Simulation summary

NbW [I4$_{1}$/amd, #141], -3% biaxial strain in the (110) plane by DFT (LDA) → density of states at the Fermi energy 0.611 states/eV per atom
Ba$_{2}$TiRuO$_{6}$ [Fm-3m, #225] by DFT-r2SCAN → density of states at the Fermi energy 0.223 states/eV per atom, spin polarization around the Fermi energy -100 %, largest atomic spin magnetic moment 1.138 Bohr magnetons
TiNb [Cmmm, #65] by DFT (LDA) → density of states at the Fermi energy 1.627 states/eV per atom, mean magnitude of the group velocity on the Fermi surface 3.793 10⁵ m/s
Cu$_{3}$CoNi$_{2}$P$_{3}$ [Amm2, #38], -0.5% biaxial strain in the (010) plane by MS2 → density of states at the Fermi energy 0.511 states/eV per atom
molybdenum (Mo) [Im-3m, #229] by DFT (LDA) → density of states at the Fermi energy 0.609 states/eV per atom, mean magnitude of the group velocity on the Fermi surface 7.964 10⁵ m/s
A15 V3Ga [Pm-3n], at 16 GPa by DFT-PBEsol → density of states at the Fermi energy 1.956 states/eV per atom
PtZnGe$_{2}$ [P-3m1, #164], on the lattice of PtZnSn2 by DFT-r2SCAN → density of states at the Fermi energy 0.397 states/eV per atom, mean magnitude of the group velocity on the Fermi surface 7.425 10⁵ m/s
SiGe [P63/mmc], at 4 GPa by DFT (LDA) → density of states at the Fermi energy 0.356 states/eV per atom, enthalpy difference with respect to the zincblende (ZB) structure 195.4 meV per atom